Calculated properties

[DFT-r2SCAN] RaNbO3(211) (space group Pm-3m): work function Φ = 2.3 eV
[r2SCAN+rVV10] Li3Ba3Sm2ScO9 (space group C2/c) (remark: 4f moments left out): net magnetic moment μ = 0.0 Bohr magnetons per atom
[HSE06 with spin-orbit coupling] LiMgGaP2 (space group Fdd2): offset of the lowest direct bandgap above the fundamental bandgap (HSE06 hybrid functional with spin–orbit interaction) = 0.00 eV, spin–orbit lowering of the HSE06 gap Eg = 0.02 eV
[r2SCAN+D4] TiNbTe4 (space group C2/m) (remark: the magnetic order is undecided): net magnetic moment μ = 0.0 Bohr magnetons per atom
[r2SCAN+rVV10] Ba8Ga3 (space group C2/m): largest local moment = 0.30 Bohr magnetons, μ0M = 0.03 T, Fermi-level spin polarization magnitude = 68 %
[r2SCAN+rVV10] As4S4(11-2) (space group C2/c): surface energy γ = 0.2 J/m2
[DFT-r2SCAN] GaGeVO5 (space group Pnma): compression modulus = 148 GPa
[DFT-r2SCAN] K2Cu3Si4O8Te2 (space group P-3m1): compression modulus = 37 GPa